Computed values

- Ni3ZnAl2 (#123): r2SCAN+rVV10 V/N 11.6 Å^3/atom
- CdGa2Se4 (P-42m): PBEsol D_calc 5.326 g/cm³, mean NN distance 2.461 Å, a-axis length 5.477 Å, c-axis lattice parameter 5.901 Å, average nearest-neighbor distance at the 4-coordinate Cd site 2.613 Å; vs measured: CdGa2Se4 (defect chalcopyrite, I-4): density 5.32 g/cm³
- Nb2In (I4/mmm): r²SCAN (remark: doubtful) Drude plasma energy ħω_p along the c axis 2.224 eV
- MgDyAlPb2 (#156): PET-OMat-S (machine-learned potential) bulk modulus B0 47 GPa